First-principles data

Calculations on Al2 Pt3 Sc1 [P63/mmc, hexagonal] with r2SCAN yield a ρλ along the worst axis of 30.8 ×10⁻¹⁶ Ω m².